Within r²SCAN on r²SCAN+rVV10 geometries, a free-standing (-111) film of 6 cation layers cut from monoclinic (P21/c) ZrO2 (with 2 H2O taken up on each face, doped with 2 La for Zr and 1 O vacancy per 44 Å² cell, dopants in the outermost cation layer) (remark: not checked against measurements; includes a lasting rearrangement of the host) is found to have a dopant solution energy (source: hexagonal La₂O₃, sink: monoclinic ZrO₂) of -0.203 eV per La.